First-principles data

Task: estimate the GGA-PBE result for MnPO4 in Cmcm (-2% biaxial strain in the (001) plane).
Answer: density of states within about 0.4 eV of the Fermi energy 0.131 states/eV per atom, spin polarization P close to the Fermi level 99.85 %, maximum local spin moment 3.665 μB, ΔE vs. the undeformed cell 7.134 meV/atom and mean in-plane stress σ_∥ (positive = tensile) -4.784 GPa

Q: What does GGA-PBEsol give for MoSeO4 in P2/m?
A: The density of states within about 0.4 eV of the Fermi energy is 0.401 states/eV per atom and the maximum local spin moment is 0.955 μB.